Calculated properties

Fm-3m ScSe (100) on top of Cmc21 Bi2GeO5 (100) was studied in r2SCAN+rVV10, where its closest atomic contact across the interface equals 1.99 Å and its interface dipole Δ equals -2.71 eV.
Within r2SCAN+rVV10, Fm-3m RbH (100) on top of I4/mmm K2HgO2 (001) is found to have a work of interfacial separation of 0.206 J/m^2, a closest atomic contact across the interface of 2.74 Å and an interface dipole Δ of 0.612 eV.
Fm-3m TiN (100) on top of Pnma Ni2Si (001) was studied in r2SCAN+rVV10, where its work of interfacial separation equals 2.26 J/m^2, its closest atomic contact across the interface equals 1.86 Å and its ΔΦ (TiN relative to Ni2Si) equals -1.85 eV.
Within r2SCAN, the a-HfO2/Cr3Hf interface (remark: a learned potential made the glass) is found to have a work function of the separated electrode of 3.62 eV and a rigid work of separation of 3.34 J/m^2.